Task: estimate the PET-OMat-S (machine-learned potential) result for Nb₂Mn₃Al in P4/mmm.
Answer: volume 14.0 Å³ per atom

Q: What does MACE-MPA-0 (machine-learned potential) give for MnCu2Zn in P4/mmm (remark: doubtful: it relaxed to a cell whose proportions differ from the given one's by over 8%)?
A: The volume is 13.2 Å³ per atom.

Task: estimate the DFT (PBEsol) result for HfTiCSi in R3m.
Answer: volume 14.0 Å³ per atom

Task: estimate the r2SCAN meta-GGA result for MnPdNi in C2/m (at 7.5 GPa).
Answer: volume 12.8 Å³ per atom

Q: What does DFT-LDA give for ZrMn₄In in F4̄3m (spins up-up-down-down) (remark: doubtful)?
A: The volume is 13.1 Å³ per atom.

Q: What does vdW-DF2 give for Cu2CdGeTe4 in I-4?
A: The volume is 32.8 Å³ per atom.

Task: estimate the DFT (PBE) result for TaCoGe in Pnma.
Answer: volume 14.1 Å³ per atom

Q: What does vdW-DF-C09 give for KLaNb₂O₆ in I4̄2m?
A: The volume is 12.9 Å³ per atom.

Task: estimate the DFT-LDA result for Ca5PdAg4 in P4/mmm (+1% uniaxial strain along [100]).
Answer: volume 22.2 Å³ per atom

Q: What does HSE06+D3(BJ) give for C₂H₁₂Ga₂N₂ in P2₁/c (at 8 GPa)?
A: The volume is 7.0 Å³ per atom.

Q: What does MACE-MPA-0 (machine-learned potential) give for LiCaLuF₆ in P3 (+1.6% uniaxial strain along [1-100])?
A: The volume is 11.6 Å³ per atom.

Q: What does DFT (PBEsol) give for Zn₅CdS₂Se₄ in P1?
A: The volume is 22.2 Å³ per atom.